DFT results

a C14 ScMn2(10-10) slab (#194) (4.2 Å film) was studied in r2SCAN (remark: doubtful), where its density of states within about 0.2 eV of the Fermi level equals 1.025 states/eV per atom.

Within PBE+U+D3(BJ), Cu incorporated on the Mg sublattice (Cu_Mg) (site 1 of 3) in wadsleyite (Mg2SiO4) (1 in 8) is found to have a net spin moment of the cell of 1 μB and a largest spin moment on one atom of 0.718 μB.

Within WC, an orthorhombic Au-Cu-Sn compound AuCuSn8(100) slab (#21) (12.9 Å film) is found to have a work function of 4.11 eV.

a half-Heusler LiCdAs(110) slab (11.2 Å film) was studied in PBEsol, where its electron affinity equals 3.90 eV.

cubic sodium lithium oxide Na3LiO2 (#224) was studied in MACE-MPA-0 (machine-learned potential), where its formation energy equals -1.37 eV per atom.

The (11-20) surface of Ga5PAs4 (R3m) (6.0 Å film) was studied in PBEsol, where its ionization potential equals 5.08 eV.

The (11-20) surface of Al4P3As (R3m) (7.9 Å film) was studied in PBE, where its surface energy equals 0.82 J/m².

Within PBE, neutral antisite In on the Sc sublattice (In_Sc) (site 2 of 3) in orthorhombic yttrium scandium indium nitride YSc6InN8 (#65) (32-atom cell) is found to have a mean outward shift of the defect site's first shell of neighbours of 0.061 Å and a largest shift of a host atom of 0.064 Å.

A neutral Sc-site vacancy (V_Sc) (site 3 of 3) in hexagonal gallium scandium nitride GaSc5N6 (#187) (36-atom cell, from the pure elements) was studied in PET-OMat-S (machine-learned potential), where its formation energy equals 9.43 eV.

GaB3N2P2 (Cm) was studied in PBEsol, where its density of states within about 0.4 eV of the Fermi level equals 0.093 states/eV per atom.

Within rev-vdW-DF2, a two-dimensional crystal of Sn2Ge2Se3S (remark: doubtful) is found to have an electron affinity of 4.01 eV.

monoclinic TiV3CoPd3Si4 (#6) was studied in PBEsol, where its density equals 7.168 g/cm³, its mean distance to the nearest neighbour equals 2.387 Å, its lattice constant a equals 6.104 Å, its lattice constant b equals 3.666 Å, its lattice constant c equals 7.156 Å and its β of the conventional cell equals 90.13 °.

TiCuAl4 (P4/nmm) was studied in PBE, where its lattice constant a equals 4.037 Å, its lattice constant c equals 13.46 Å, its density equals 3.320 g/cm³, its mean distance to the nearest neighbour equals 2.589 Å and its shortest distance between two atoms equals 2.482 Å.

Within PET-MAD-S 1.6+D3(BJ) (machine-learned potential), a sheet of W2S3Se (Pm) (2 layers) is found to have a cleavage energy of 0.52 J/m².

Within HSE06, a (001)-oriented film of silver chloride AgCl (about 11 Å thick, with Cu for the outermost Ag) is found to have an ionization potential of 6.51 eV.

Within PBEsol, the neutral H interstitial (H_i) in tetragonal HfSnSiGeO8 (#119) (24-atom cell, from the pure elements) is found to have a formation energy of 1.11 eV.

A two-dimensional crystal of rhombohedral cadmium chloride CdCl2 (#166) (1 layer) was studied in HSE06, where its ionization potential equals 8.92 eV.

Within PBEsol, a monoclinic cadmium zinc sulfide Cd3Zn2S5(010) slab (#8) (5.9 Å film) is found to have a surface energy of 0.48 J/m².

a wurtzite ZnSe(10-10) slab (7.0 Å film) was studied in PBE, where its ionization potential equals 5.72 eV. When ZnSe (phase not stated) is measured, the ionisation energy is 6.82 eV (photothreshold).

ScIn3Al2N6 (Cm) was studied in r2SCAN, where its mean distance from In to its 4 nearest neighbours equals 2.145 Å.

Within vdW-DF, the (11-20) surface of SiC (P-6m2) (6.2 Å film) is found to have an electron affinity of 4.35 eV. As measured, SiC (4H, P63mc) has an electron affinity of 3.1 eV.

Within PBE, a fluorite CaF2(111) slab (6.2 Å film) is found to have an electron affinity of 0.65 eV.

monoclinic indium gallium arsenide In2GaAs3 (#8) was studied in vdW-DF, where its calculated gap between filled and empty levels equals 0.020 eV.

Within PBEsol, neutral antisite Ga on the In sublattice (Ga_In) in rhombohedral cadmium indium gallium oxide Cd2In3GaO8 (#166) (28-atom cell, from the pure elements) is found to have a formation energy of -0.58 eV.

Within CHGNet 0.3.0 (machine-learned potential), a tetragonal calcium cobalt arsenide CaCo2As2(101) slab (#139) (11.0 Å film) is found to have a surface energy of 0.80 J/m².

A two-dimensional crystal of monoclinic Mg2ClBr3 (#10) (1 layer) was studied in HSE06@PBE, where its calculated band gap equals 6.12 eV.

A sheet of PbO (Pmn21) (1 layer) was studied in PBE, where its ionization potential equals 4.64 eV.

Within r2SCAN, a C40 NbSi2(0001) slab (6.6 Å film) is found to have a density of states within about 0.2 eV of the Fermi level of 0.824 states/eV per atom.

Within r2SCAN, a (100) film of MnCoF4 (about 10 Å thick ({110} on the underlying tetragonal axes), with Cl for the outermost F) is found to have an ionization potential of 5.72 eV.

Within PBEsol, an orthorhombic cobalt nickel silicide CoNiSi2(010) slab (#31) (5.2 Å film) is found to have a surface energy of 2.84 J/m².

an orthorhombic GeSi3(100) slab (#31) (5.8 Å film, hydrogen-capped) was studied in HSE06@PBE, where its electron affinity equals 3.00 eV.

monoclinic Au-Cu-Al compound Au2Cu3Al5 (#12) was studied in SevenNet-0 (machine-learned potential), where its volume equals 15.5 Å³ per atom.